First-principles data

PbPd2O4 in I41/a; r²SCAN; average QTAIM atomic volume of Pb 15.3 Å3; average QTAIM atomic volume of Pd 13.7 Å3; average QTAIM atomic volume of O 10.7 Å3
MgZrIr2 in P4/mmm; r²SCAN; ε″ (interband, 0.5 eV) 36; ε″ (interband, 0.75 eV) 46; ε″ (interband, 1 eV) 41; ε″ (interband, 1.25 eV) 39; ε″ (interband, 1.5 eV) 35; ε″ (interband, 2 eV) 26
CsRbPtH₂ in R3m, #160; HSE; computed smallest direct band-gap energy Eg,dir 3.37 eV; computed fundamental gap including spin–orbit effects 3.01 eV; computed SOC-corrected minimum direct gap 3.05 eV
W5Mn in Cmmm; r²SCAN; ε″ (interband, 0.5 eV) 70; ε″ (interband, 0.75 eV) 58; ε″ (interband, 1 eV) 52; ε″ (interband, 1.25 eV) 50; ε″ (interband, 1.5 eV) 39; ε″ (interband, 2 eV) 26
Ag₂PdF₈ in P2₁/c, #14; r2SCAN shifted to the HSE06 gap; refractive index n at 11° from [100] (λ = 589 nm) 2.15; refractive index along the b axis at 589 nm 2.38; refractive index at 589 nm at 28° to the c axis 2.47
C₈H₁₂CdN₆S₄ in P2₁/c, #14; r2SCAN+rVV10; average QTAIM atomic volume of Cd 16.2 Å3; average QTAIM atomic volume of C 9.4 Å3; average QTAIM atomic volume of N 16.8 Å3; average QTAIM atomic volume of H 4.6 Å3; average QTAIM atomic volume of S 28.8 Å3
CuMg₂IrO₆ in P2₁/c, #14; HSE; computed smallest direct band-gap energy Eg,dir 0.56 eV
Rb₄CdV₅O₁₅Cl in P4, #75; r²SCAN; linear pressure coefficient of Eg 9.3 meV/GPa; computed change in band gap per unit volumetric strain -0.27 eV; computed dE_g^dir/d ln V 0.01 eV; B 29.2 GPa
manganese telluride in Pnma, #62; r2SCAN+rVV10; NN Mn–Te separation 2.71 Å
orthorhombic Eu₂TiO₅; HSE; computed smallest direct band-gap energy Eg,dir 3.42 eV
Ba₃AgAu₂ in Cmmm, #65; r²SCAN; intraband plasma frequency 4.81 eV; rms Fermi velocity ⟨v_F²⟩^(1/2) 5.82 ×10⁵ m/s; λ × ρ0 13.1 ×10⁻¹⁶ Ω m²; minimum unscreened plasma frequency 4.35 eV; maximum plasma energy ħω_p 5.04 eV; best-axis ρλ 11.8 ×10⁻¹⁶ Ω m²
HfNbSi in Pnma, #62; r²SCAN; intraband plasma frequency 3.18 eV; rms Fermi velocity ⟨v_F²⟩^(1/2) 3.58 ×10⁵ m/s; λ × ρ0 18.8 ×10⁻¹⁶ Ω m²; minimum unscreened plasma frequency 2.81 eV; maximum plasma energy ħω_p 3.80 eV; best-axis ρλ 13.3 ×10⁻¹⁶ Ω m²
Ca2AlSn2 in C2/m; r²SCAN; average imaginary part of the interband relative permittivity (800–2500 nm) 23
In₇Se₁₀ in R32, #155; r2SCAN+rVV10; NN In–Se separation 2.53 Å
Hf₃ZrN₄ in Pm-3m, #221; r²SCAN; NN Hf–N separation 2.27 Å; NN Zr–N separation 2.27 Å
LaRhPdSb2 in P4/nmm; r²SCAN; enthalpy of formation -0.99 eV atom⁻¹
AcMg₂Au in Cmcm, #63; r²SCAN; DOS at EF with SOC 0.61 per eV per atom
Cs₃SiF₇ in P4/mbm, #127; r²SCAN; VB1–VB2 splitting 0.00 eV
CsDy(SeO₄)₂ in P-3, #147; r²SCAN; enthalpy of formation -1.71 eV atom⁻¹
Ti₂TcRu in Fm-3m, #225; r²SCAN; reflectance at 450 nm 59 %; reflectance at 550 nm 64 %; reflectance at 633 nm 57 %; reflectance at 650 nm 56 %
V5CrMn4 in P4/mmm; r²SCAN; average QTAIM atomic volume of V 11.4 Å3; average QTAIM atomic volume of Cr 13.9 Å3; average QTAIM atomic volume of Mn 14.7 Å3
Y6Ni2Ga in Immm; r²SCAN; Ga 4p orbital occupancy per atom 2.6; gallium 4p band centre (filled states only, Fermi level at zero) -1.73 eV
BaErCuSe3 in Cmcm; r2SCAN+rVV10 (remark: 4f levels left out); computed Eg 1.17 eV
MgPt₇Bi₂P₂ in I4/mmm, #139; r²SCAN; ε″ (interband, 3 eV) 13; ε″ (interband, 5 eV) 6.1